Calculations on ordered RuPSe₀.₅S₀.₅ (P-1) (P-1 ordered phase, 57% dissimilar pairs) with DFT-PBEsol yield a relative energy taking the P-1 atomic ordering with 36% unlike-species pairs as zero of 4.699 meV per atom.